{"formula": "PdIn", "sg": "R-3m", "xc": "PBEsol", "resistivity from phonons at 300 K (in the basal plane) [μΩ cm]": 11.33, "resistivity from phonons at 300 K (along c) [μΩ cm]": 5.875, "electron-phonon coupling constant λ": 0.332, "electrons' mean free path at 300 K [nm]": 13.30}
{"formula": "tetragonal LuRu₂P₂", "sg": "I4/mmm, #139", "xc": "HSE06", "energy of formation [eV/atom]": -1.22}
{"formula": "triclinic Pb₂AuI₇", "sg": "P1̄, #2", "xc": "PBEsol", "remark": "doubtful", "mean electronic relative permittivity": 9.041, "long-wavelength refractive index (mean over directions)": 3.007}
{"formula": "cubic V₃PtN", "sg": "Pm3̄m, #221", "xc": "PET-MAD-S 1.6 (machine-learned potential)", "bulk modulus [GPa]": 226}
{"formula": "monoclinic LiO₈", "sg": "C2, #5", "xc": "HSE06", "calculated band gap [eV]": 0.00}
{"formula": "HfTaW4", "sg": "Cmmm", "xc": "PBEsol", "longitudinal speed of sound in a polycrystal [km/s]": 4.677, "transverse speed of sound in a polycrystal [km/s]": 2.474, "elastic Debye temperature [K]": 322.6}
{"formula": "tetragonal IrPd₃", "sg": "I4/mmm, #139", "xc": "r2SCAN", "energy of formation [eV/atom]": 0.15}
{"formula": "monoclinic CaPN", "sg": "P2₁/m, #11", "xc": "HSE06", "energy of formation [eV/atom]": -0.86}